DFT results

hybrid DFT (HSE06) run on ZrMoN2 in P-6 finished: electronic DOS in a window of about ±0.4 eV centered on the Fermi energy = 0.155 states/eV per atom
DFT (PBEsol) run on MnV2Ti2 in I4/mmm finished: electronic DOS in a window of about ±0.4 eV centered on the Fermi energy = 1.371 states/eV per atom
HSE03 run on Ti6Hf3CN2 in C2/m finished: electronic DOS in a window of about ±0.4 eV centered on the Fermi energy = 0.482 states/eV per atom
mBEEF run on W2TaC2 in C2/m finished: electronic DOS in a window of about ±0.4 eV centered on the Fermi energy = 0.381 states/eV per atom
hybrid DFT (HSE06) run on ordered Sn0.4Si0.2Ge0.4 in R3m finished: electronic DOS in a window of about ±0.4 eV centered on the Fermi energy = 0.035 states/eV per atom, mixing energy relative to Sn2Si3 and Sn2Ge3 in the R3m structure = 3.412 meV per atom
LAK run on HgMg2O3 in P4/nmm finished: electronic DOS in a window of about ±0.4 eV centered on the Fermi energy = 0.063 states/eV per atom
DFT-LDA run on NbTa2Mg3N6 in C2/m finished: electronic DOS in a window of about ±0.4 eV centered on the Fermi energy = 0.312 states/eV per atom
HISS run on AuCaP in Amm2 finished: electronic DOS in a window of about ±0.4 eV centered on the Fermi energy = 0.156 states/eV per atom